Calculated properties

Compound & Space group & Case & Functional & Remark & Result \\
\hline
4H-SiC & P63mc & Si on C's site next to Si on C's site, 4H polytype, charge +2, Cs symmetry, local vibrational mode: the highest of 3, in a phonon gap & r2SCAN meta-GGA & its lab check passed, but had no case like this & harmonic frequency 669 cm^-1; harmonic frequency with the defect's ²⁸Si replaced by ³⁰Si 665 cm^-1 \\
freestanding HfO2 membrane with (111) faces and 6 cation layers, derived from the polar oIII polymorph (Pca2_1) & - & polar axis along c, 1×2 cell of 90 Å² with 2 Y on Hf sites in the middle layers, 1 O vacancy, and 2 each of OH⁻ added on the positive face and H⁺ on the negative face & one-shot HSE06 on r²SCAN+rVV10 orbitals and geometries & not checked against measurements; sensitive to the arrangement of H; the k-mesh can miss a band edge & ionization energy at the positive polar face 6.90 eV; ionisation energy I of the surface with negative bound charge 6.96 eV; electron affinity χ of the positively poled surface 1.44 eV; electron affinity χ of the negatively poled surface 1.50 eV; computed band-gap energy (counting any surface states) 5.46 eV \\
wurtzite AlN & P63mc & Si on Al's site next to Zr on Al's site, charge +1, spin 1/2, about C1 symmetry, nucleus: Al with 4 N at 1.86 to 1.89 Å, 3.14 Å from the atom with the most spin & HSE06 hybrid DFT & the isotropic part lacks core polarization & ²⁷Al isotropic hyperfine coupling constant 15.3 MHz; ²⁷Al dipolar hyperfine coupling b (A∥ = a_iso + 2b) 1.53 MHz \\
tetragonal rutile SnO2 & - & complex formed by nitrogen incorporated on the oxygen sublattice and zinc incorporated on the tin sublattice, charge +2, spin 1/2, about C1 symmetry, nucleus: Sn with 6 O at 1.99 to 2.26 Å, 3.17 Å from the atom with the most spin & HSE06 hybrid DFT & - & spin density integrated over the atom's Voronoi cell 0.011 electrons; site-projected net spin of s character (PAW sphere) 0.004 electrons; p contribution to the site's PAW-sphere spin magnetisation 0.007 electrons; d-projected spin magnetization within the atom's PAW sphere 0.004 electrons \\
Be+Sn co-substituted GaN in the zinc blende structure (cation site fractions: Be 12.5%, Sn 12.5%) & - & unstressed, disorder represented by a single Ga36Be6Sn6N48 quasirandom cell & DFT (PBEsol) & not checked against measurements & lattice parameter a 4.490 Å \\
Zn_4 on Ru(0001) with 1 ML of H in fcc hollows & - & unreacted adsorbed state & RPBE & the same calculation in r2SCAN+rVV10 missed its lab check; a larger cell may hold a lower, longer shape & heaped or upright minus flat-lying energy difference 0.03 eV \\
gaseous Zn(OtBu) & - & name: (tert-butoxo)zinc & binary-encounter-Bethe (BEB) theory on G0W0 levels//ωB97X-D3(BJ) & not checked against measurements & energy of the electron-impact ionisation cross-section maximum 80 eV \\
zinc-blende SiGe & - & complex formed by tin incorporated on the germanium sublattice and hydrogen in an interstitial position, an ordered alloy, charge 0, spin 1/2, about C3v symmetry, nucleus: Si with 1 H at 1.56 Å, 3 Ge at 2.39 Å and 1 Sn at 2.85 Å, 2.85 Å from the atom with the most spin & r²SCAN on HSE06 geometries & this charge is never the stable one; sensitive to the k-mesh; the isotropic part lacks core polarization & ²⁹Si Fermi contact term 0.93 MHz; anisotropic ²⁹Si hyperfine constant b (A∥ = a + 2b) 1.38 MHz \\